| formula | symmetry | case | theory | remark | formation energy from the elements [eV per atom] |
|---|---|---|---|---|---|
| rhombohedral BiSbSeTe2 | R3m | - | PBEsol+D3(BJ)+SOC | doubtful: it includes the strain energy of another functional's geometry | -0.20 |
| tetragonal WMoCuAl5 | P4/mmm | - | PET-MAD-S 1.6 (machine-learned potential) | - | -0.23 |
| rhombohedral InS (indium monosulfide) | R3m | 2D sheet, 1 layer | PBE+D3(BJ) | - | -0.53 |
| Sb2NbVO10 | Pm | - | DFT-PBEsol | - | -1.75 |
| Hf2TiZrO8 | P-42m | - | DFT-PBEsol | - | -3.42 |
| tetragonal ScVMnCo | P4mm | - | DFT-PBE | doubtful: it includes the strain energy of another functional's geometry | -0.16 |
| Bi2Sb4Se6Te3 | C2/m | - | PET-MAD-S 1.6+D3(BJ) (machine-learned potential) | - | -0.26 |
| tetragonal SrCa | P4/mmm | - | DFT-PBEsol | doubtful: it includes the strain energy of another functional's geometry | 0.02 |